Calculated properties

Within HSE06, Al₁₀NbW in P312 is found to have a bulk modulus of 126 GPa. AlN₄Ti₄ in I4/m was studied in GFN1-xTB (tight binding), where its bulk modulus equals 201 GPa. Fe₄PdPt in F-43m was studied in PBEsol, where its bulk modulus equals 213 GPa. Co₅Fe₂Ni₂Si in P4/mmm was studied in PET-OMat-S (machine-learned potential), where its bulk modulus equals 190 GPa.